orthorhombic HgCd4Se4Te [Imm2]; r2SCAN; mean electron effective mass: 0.06 m_e
orthorhombic Mg7S3Te4 [Imm2]; PBEsol; mean electron effective mass: 0.21 m_e
GaAl2BAs4 [P3m1]; HSE06; mean electron effective mass: 0.14 m_e
monoclinic GaAl2As2P [Cm]; r2SCAN (remark: doubtful); mean electron effective mass: 0.33 m_e
orthorhombic BaSeI [Immm]; GLLB-SC; mean electron effective mass: 0.95 m_e
monoclinic As2OSe2 [P21]; r²SCAN+D3(BJ); mean electron effective mass: 0.21 m_e
Cu2ZnBr4 [P-42m]; TASK; mean electron effective mass: 0.35 m_e
trigonal RbLiTeI6 [P312]; HSE06; mean electron effective mass: 1.80 m_e